Calculated properties

Calculations on the 12 O atoms (those within 4 Å of the defect) at interstitial H (charge -1; as H on metal; nearest metals Zn at 1.7 Å, In at 2.0 Å, Ga at 2.7 Å, In at 3.2 Å and In at 3.3 Å) in In-Ga-Zn oxide (amorphous, 2:1:1 metal atomic ratio) with r2SCAN (remark: not checked against measurements; a learned potential made the glass; usually not the lowest form at this charge; without the cell's charged background, about 0.2 eV higher per unit of positive charge) yield an average initial-state O 1s core-level binding energy shift relative to the same atoms in the defect-free structure of -0.13 eV.

Calculations on CH3C(C)CH on Si-terminated Mo5Si3(110) with rev-vdW-DF2 yield a q_ads (Bader) of -1.94 e, an adsorption-induced work function shift Δφ for a surface area of 1.01 nm² per adsorbate of -0.54 eV and a wavenumber of the stiffest harmonic adsorbate mode of 3025 cm^-1.

With r2SCAN + transition-state theory with a kT/h prefactor, we obtain for a Si dangling bond (backed by three Si, a centre of the Pb family) near the interface of SiO2 on Si(001) (model 2) (1.2 Å into the Si from interface 2, total charge 0, reaction: Si-H + H2O → Si-OH + H2) (remark: one path at one site in one model; a route with other bond changes is lower; not checked against measurements) a base-10 logarithm of the zero-point-corrected forward rate in s⁻¹ at 125 °C of -8.1, a base-10 logarithm of the zero-point-corrected forward rate in s⁻¹ at 400 °C of 0.7, a log10 of the backward rate constant in s⁻¹, including ZPE correction, at 125 °C of -13.8 and a log10 of the backward rate constant in s⁻¹, including ZPE correction, at 400 °C of -2.7.

Calculations on the initial uptake of bis(ethylcyclopentadienyl)ruthenium after the inhibitor (dimethylamino)trimethylsilane (100 Pa; a layer with a one-molecule gap in each cell wherever it stays, which leaves SiOCH with none) on bare Ru(0001) versus methylated amorphous SiO2 (SiOCH model) with 2.8 Si-CH3 per nm² and 1.4 OH per nm² (precursor gas at 10 Pa) with transition-state theory on optB88-vdW//r2SCAN+rVV10 (no better than guessing on published processes) (remark: r2SCAN+rVV10 missed its lab check on sticking probabilities; first steps on ideal surfaces, not a film's selectivity; one patch of a glass that a learned potential made; the slab may have a lower form; this approach missed its lab check on selectivity; uptake on Ru(0001) may be too high; uptake on SiOCH may be too high) yield a log10 of the uptake selectivity for Ru(0001) over SiOCH (ratio of rates) at 250 °C of 14.7 and a log10 of the uptake selectivity for Ru(0001) over SiOCH (ratio of rates) at 350 °C of 12.4.

With rev-vdW-DF2, we obtain for AlHF2(ads) → AlHF(ads) + F(ads) on Al-terminated Al3Ta(110) a d_TS(Al-F), breaking bond of 2.63 Å, an absolute value of the transition-state imaginary frequency, frozen slab of 110 cm^-1, a q_Bader(ads) at the TS of -1.19 e and a zero-point vibrational energy correction to the forward reaction barrier of -0.03 eV.

With HSE06, we obtain for K interstitial migration in cubic diamond (carbon) (path: the lowest for long-range travel, charge +1) (remark: a doubtful electronic state) a diffusion energy barrier of 2.59 eV.

With harmonic transition-state theory on RPBE//rev-vdW-DF2, we obtain for ligand transfer from Al(CH3CH(CH2)CH3)3Cl* to RuCl(CO)3* giving Al(CH3CH(CH2)CH3)2Cl* and Ru(CH3CH(CH2)CH3)Cl(CO)3* on Al-terminated RuAl(100) (remark: a much lower path may exist) a base-10 logarithm of the per-site forward rate constant in s⁻¹ at 200 °C and unit coverages of -7.9, a base-10 logarithm of the per-site forward rate constant in s⁻¹ at 300 °C and unit coverages of -4.2, a base-10 logarithm of the per-site forward rate constant in s⁻¹ at 400 °C and unit coverages of -1.7 and a log10 of the reverse rate constant in s⁻¹ at 300 °C, per site at unit coverages of -0.1.

With ωB97M-V/SMD//B3LYP-D4, we obtain for the aqueous-phase reaction of the [B(OH)3-F]⁻ anion with water to break the B-F bond (3 further explicit waters, in pure water, dissociative path) (remark: this method missed its lab check) an electronic energy ΔE of the prereaction complex referenced to the free reactants of -45.3 kJ/mol, an electronic energy of the first transition state relative to the separated reactants (B-F breaks) of -14.1 kJ/mol, an electronic energy of the intermediate relative to the separated reactants (with the bond broken and nothing in its place) of -44.7 kJ/mol, an electronic energy of TS2 (B–O bond formation) relative to separated reactants of -11.9 kJ/mol and an electronic energy change from the isolated reactants to the product complex of -10.0 kJ/mol.

With r2SCAN+rVV10, we obtain for a free-standing (-111) film of 6 cation layers cut from monoclinic (P21/c) HfO2 (2×1 cell, bare, doped with 1 Si for Hf per 87 Å² cell, dopants in the outermost cation layer) (remark: not checked against measurements; the k-mesh can miss a band edge) an ionization energy of the surface near the dopants of 7.29 eV, an ionization energy I of the face farther from the dopants of 6.84 eV, a dopant-side electron affinity of 3.09 eV, a surface electron affinity on the side of the slab furthest from the dopant atoms of 2.65 eV and a calculated VBM–CBM gap (counting any surface states) of 4.20 eV.

With rev-vdW-DF2, we obtain for the elementary reaction HCN* → CH* + N* on Si-terminated MoSi2(112) (tetragonal phase) at a preadsorbed Si coverage of 16.9 nm⁻² (slab cell with a surface area of 1.24 nm²) (remark: the layer has a lower arrangement that the search missed; the barrier may be too high, as the path starts above the reactants' lowest state; the surface itself rearranges; counts from the reactant's rearranged layer; the top may be too high, as its layer is in a higher form than the reactant's) a d_TS(C-N), breaking bond of 2.17 Å, an absolute value of the transition-state imaginary frequency, frozen slab of 312 cm^-1, a q_Bader(ads) at the TS of -3.05 e and a zero-point vibrational energy correction to the forward reaction barrier of -0.05 eV.

Calculations on the gas-phase reaction W(CO)5 → W(CO)4 + CO with a collision-limit estimate on ωB97M-V//PBE0-D3(BJ) (remark: not checked against measurements) yield a log10 of the upper limit to the high-pressure-limit rate constant (s⁻¹) at 200 °C of -1.3, a log10 of the upper limit to the high-pressure-limit rate constant (s⁻¹) at 300 °C of 2.1 and a log10 of the upper limit to the high-pressure-limit rate constant (s⁻¹) at 400 °C of 4.5.

With HSE06+rVV10 on r2SCAN+rVV10 geometries, we obtain for a lone W atom on free-standing trigonal-prismatic (1H) monolayer MoS2 with two O replacing the stacked S pair of one column (remark: the same calculation in r2SCAN+rVV10 missed its lab check) an E_TS − E_free atom for penetration through the sheet of -1.48 eV and an energy of the penetration transition state referenced to the adatom on the pristine sheet of 0.36 eV.

With r2SCAN on r2SCAN+rVV10 geometries, we obtain for a surface Ti atom (bonded to 5 N, and to I of the adsorbate; level with the adsorbate-free surface's top heavy atom; one of 2 alike) beside intact adsorbed SiH2I2 on clean TiN(100) slab (surface coverage 0.86 nm⁻²) (remark: partly dissociated, with a bond stretched by over 18%) a ground-state q_Bader(Ti) of 1.85 e and a Ti Bader charge (core-hole state, incl. hole charge) of 1.47 e.

Calculations on the aqueous Si(NH2)3-CH2SiH3 + HF reaction (Si–C cleavage, SiCN cluster model) (extra explicit waters: 3, etchant: 1 M, mechanism: associative) with PBE0-D3(BJ)/SMD//B3LYP-D4 (remark: this method missed its lab check) yield a free energy of the pre-reaction complex with respect to the isolated reactants at 25 °C of -10.7 kJ/mol, a Gibbs free energy of the first transition state (Si-F bond formation) relative to the separated reactants at 25 °C of 12.0 kJ/mol, a G(first intermediate, adduct) − G(separated reactants) at 25 °C of -43.1 kJ/mol, a Gibbs free energy ΔG at 25 °C of the second transition state, in which the Si–O bond forms and hydrogen is transferred, referenced to infinitely separated reactants of 39.4 kJ/mol, a Gibbs free energy of the second intermediate (adduct) relative to the separated reactants at 25 °C of -36.8 kJ/mol and a Gibbs energy of the third transition state relative to the separated reactants (Si-C breaks and H transfer, 25 °C) of 72.0 kJ/mol.

Calculations on an O atom (bonded to 1 In, 2 Ga and 1 Zn; 2.44 Å from the defect) at interstitial H (charge -1; as a hydroxyl; nearest metals Ga at 2.3 Å, Ga at 2.4 Å, Zn at 2.4 Å, In at 2.6 Å and Zn at 2.7 Å) in amorphous InGaZnO4 with r2SCAN (remark: not checked against measurements; a learned potential made the glass; it may ionize in a larger cell; metals trap two of the electrons, and in HSE06 such forms are almost never as stable as charge +1; includes a lasting rearrangement of the glass; without the cell's charged background, about 0.2 eV higher per unit of positive charge; with the core hole its sign may differ) yield an initial-state O 1s core-level binding energy shift relative to the O average in the defect-free film of 0.02 eV and an initial-state contribution to the O 1s binding energy shift, referenced to the same atom with no defect present of -0.24 eV.

Calculations on the Ar_i defect in CuAl2 (copper dialuminide) (I4/mcm, #140) (most stable site, Ar next to 8 Al and 4 Cu, host Al displaced off the lattice sites, Ar taken from Ar gas) with r2SCAN+rVV10 on rescaled r2SCAN geometries (remark: not checked against measurements; the small cell strains the interstitial, raising its energy) yield a solution energy without ZPE correction of 6.14 eV and a heat of solution with the ZPE correction calculated in r2SCAN of 6.17 eV.

Calculations on aqueous [In(C6H6O7)(H2O)4]⁺ (pentagonal bipyramidal, singlet, ligand bound by 1 alcohol OH and 2 carboxyl O, protonated at carboxyl O and coordinated alcohol O; ligand, in any protonation state: citrate) with ωB97M-V/SMD//B3LYP-D4 with 12 explicit outer waters yield a total IAO charge on the outer water molecules of 0.51 e.

Calculations on an O atom (bonded to 3 In and 1 Zn; 2.43 Å from the defect) at interstitial H (charge -1; as H on metal; nearest metals In at 1.8 Å, In at 2.0 Å, In at 2.9 Å, In at 2.9 Å and In at 3.0 Å) in amorphous ternary oxide containing indium and zinc in a mole ratio of 1 to 1 with LAK on r2SCAN geometries (remark: such values missed their lab check; a learned potential made the glass; usually not the lowest form at this charge; the sign means little, as η is near 1) yield a C_Q(¹⁷O) of -1.46 MHz.

With r2SCAN+SOC, we obtain for NiCuSb2 (P-3m1, #164) (remark: not checked against measurements) a ballistic conductance per unit area across the (0001) plane of 0.551 ×10¹⁵ S/m², a ballistic conductance per unit area across the (10-10) plane of 0.677 ×10¹⁵ S/m², a ballistic conductance per unit area across the (11-20) plane of 0.688 ×10¹⁵ S/m², a ballistic conductance per unit area across the (10-11) plane of 0.622 ×10¹⁵ S/m² and an orientation-averaged ballistic conductance per unit area of 0.632 ×10¹⁵ S/m².

With HSE06-D3//r2SCAN+rVV10, we obtain for fluorinated α-Al2O3(0001) (15.3 bridging F/nm²) with adsorbed O2 (adsorbed as the whole molecule, 0.73 per square nanometre) (remark: not checked against measurements) an adsorption energy (negative if bound) of -0.10 eV.

With rev-vdW-DF2//r2SCAN+rVV10, we obtain for the reaction H* + H* → H2(g) (recombinative desorption) at neighbouring atoms of two dimers in one row (Si-H and Si-H) on H-passivated Si(001)-(2×1) with one Sn atom immediately below the reaction site (in-plane supercell area 2.36 nm²) (remark: not checked against measurements) an energy of reaction to the separated products of 2.25 eV, a ΔE_rxn (adsorbed products, before desorption) of 2.18 eV and an energy needed to release the adsorbed product into the gas phase of 0.07 eV.

With harmonic transition-state theory on rev-vdW-DF2, we obtain for Nb(CH3)2(ads) → Nb(CH2)(CH3)(ads) + H(ads) on Si-terminated NbSi2(10-12) (remark: this method missed its lab check on barriers; a bond is so stretched that an adsorbate may be little more than its pieces) a lg(k_fwd/s⁻¹) at 200 °C of 5.2, a lg(k_fwd/s⁻¹) at 300 °C of 6.5 and a lg(k_fwd/s⁻¹) at 400 °C of 7.5.

With r2SCAN, we obtain for a Zn atom (bonded to 4 O; 3.42 Å from the defect) at interstitial H (charge +1; as a hydroxyl; nearest metals Ga at 2.3 Å, Zn at 2.4 Å, Zn at 2.5 Å, Zn at 2.6 Å and In at 3.1 Å) in amorphous In-Ga-Zn oxide (In:Ga:Zn = 1:1:2) (remark: such values missed their lab check; a learned potential made the glass) a nuclear quadrupole coupling constant C_Q of ⁶⁷Zn of -24.8 MHz and an electric-field-gradient (EFG) asymmetry η of 0.53.

Calculations on the reaction BH2* → BH* + H* (decomposition of an adsorbed fragment; the group's H moves to a surface C atom that is two bonds from its site) at two neighbouring atoms of a step's edge (C-BH2 and bare C) on stepped 4H-SiC(0001) surface with bilayer steps, H-terminated except at the reaction site (in-plane supercell area 2.62 nm²) with transition-state theory on ωB97M-V//r2SCAN+rVV10 with a CCSD(T) cluster correction (remark: r2SCAN+rVV10 missed its lab check on barriers) yield a base-10 logarithm of the barrier-crossing rate constant in s⁻¹ at 1100 °C of 9.0, a base-10 logarithm of the barrier-crossing rate constant in s⁻¹ at 1350 °C of 9.6 and a base-10 logarithm of the barrier-crossing rate constant in s⁻¹ at 1600 °C of 10.0.